Simulation summary

crystal & symmetry & functional & volume [Å³ per atom] \\
\hline
NbW$_{2}$MoSe$_{8}$ & Pmm2 & GFN1-xTB (tight binding) & 18.7 \\